## silanol-terminated SiO2(101) in the α-cristobalite structure, α_OH = 4.9 OH/nm² (single silanols only), reaction O-H* + FeCp2 → O-Fe(C5H5)* + CpH (first ligand exchange), 1.63 nm² supercell
transition-state theory on rev-vdW-DF2//r2SCAN+rVV10 results
remark: r2SCAN+rVV10 missed its lab check on barriers; a higher saddle may lie on the way; a spin crossing wasn't calculated; a structure isn't fully relaxed; its electronic state is in doubt; the path was followed in a higher electronic state
log10 of the rate constant of crossing the barrier in s⁻¹ (from the adsorbed state, 100 °C): -18.7
log10 of the rate constant of crossing the barrier in s⁻¹ (from the adsorbed state, 200 °C): -11.9
log10 of the rate constant of crossing the barrier in s⁻¹ (from the adsorbed state, 300 °C): -7.5
log10 of the rate constant of crossing the barrier in s⁻¹ (from the adsorbed state, 400 °C): -4.4

## otherwise H-covered Si(001)-2×1 with rebonded SB steps, reaction SiH3Cl(g) → SiH2Cl* + H* (dissociative adsorption) at the two atoms of the upper terrace's last dimer (bare Si and bare Si), 4.73 nm² cell
transition-state theory on r2SCAN+rVV10 results
remark: this method missed its lab check on barriers
log10 of the rate constant of crossing the barrier in s⁻¹ (from the adsorbed state, 800 °C): 9.7